Within PET-OMat-S (machine-learned potential), RbB$_{3}$S$_{5}$ in P1, no. 1 is found to have a shear modulus (Hill average) of 9.07 GPa, a Young's modulus (Hill average) of 23.66 GPa, a Poisson's ratio (Hill average) of 0.305, a longitudinal speed of sound in a polycrystal of 3.818 km/s, a transverse speed of sound in a polycrystal of 2.022 km/s and an elastic Debye temperature of 236.1 K.

Li4SiGeS6 in Cm (+1.5% biaxial strain in the (001) plane) was studied in GGA-PBEsol, where its volume equals 19.8 Å³/atom.

Within PET-OMAD-S (machine-learned potential), HfAg$_{2}$Ba$_{2}$Se$_{4}$S in Cm, no. 8 is found to have a shear modulus (Hill average) of 23.76 GPa, a Young's modulus (Hill average) of 62.62 GPa, a Poisson's ratio (Hill average) of 0.318, a longitudinal speed of sound in a polycrystal of 3.642 km/s, a transverse speed of sound in a polycrystal of 1.882 km/s and an elastic Debye temperature of 214.1 K.

Within DFT-LDA, YCaSe$_{2}$ in Fd$\bar{3}$m, no. 227 is found to have a density of states within about 0.4 eV of the Fermi level of 0.370 states/eV per atom.

UCuBi2 in P4/nmm was studied in HISS (remark: not the ground state), where its net magnetic moment equals 0.57 μB/atom.

Within optB86b-vdW, TiGa2 in Cmmm is found to have a calculated band gap of 0.00 eV.

VLiCs$_{2}$I$_{6}$ in P$\bar{3}$m1, no. 164 (under uniaxial strain of +1% in the [0001] direction) was studied in GGA-PBEsol, where its net magnetic moment equals 0.20 μB/atom.

CsBrF$_{6}$ in R$\bar{3}$m, no. 166 was studied in SCAN0, where its onset of strong absorption (10 per μm) equals 6.172 eV, its reflectance at 589 nm equals 5.786 %, its refractive index at 589 nm equals 1.633, its extinction coefficient at 589 nm equals 0.000, its refractive index at 193 nm equals 2.912 and its extinction coefficient at 193 nm equals 1.156.

Within PET-OMat-S (machine-learned potential), Mo$_{2}$Mn$_{5}$ in I4/mmm, no. 139 (remark: without LO-TO splitting) is found to have a highest zone-center phonon frequency of 243 cm-1.

In5Ga3P8 in C2/m was studied in r²SCAN, where its density equals 5.555 g/cm³, its mean distance to the nearest neighbour equals 2.605 Å, its lattice constant a equals 13.13 Å, its lattice constant b equals 7.595 Å, its lattice constant c equals 6.550 Å and its β of the conventional cell equals 109.3 °.

Within HSE06+D3(BJ), AgBr$_{4}$ in C2/m, no. 12 is found to have a calculated band gap of 0.00 eV.

Within r²SCAN, ZrCoMnSi$_{2}$ in I$\bar{4}$m2, no. 119 is found to have a density of states within about 0.2 eV of the Fermi level of 0.373 states/eV per atom, a spin polarisation near the Fermi level of 16.48 % and a largest spin moment on one atom of 3.207 μB.